{"compound": "La₂Ni₂SnSiN₂", "space_group": "P4mm, tetragonal", "method": "PBEsol+DMFT", "max. long-lived d moment (PM state) [μB]": 0.083, "largest instantaneous d-electron local moment [μB]": 0.969, "quasiparticle mass renormalisation": 1.184}
{"compound": "Fe₂CoPd₃Ni₂", "space_group": "R3m, rhombohedral", "method": "GGA-PBEsol", "cell length a [Å]": 2.617, "c [Å]": 50.29, "theoretical density [g/cm3]": 10.14, "average nearest-neighbour interatomic distance [Å]": 2.510}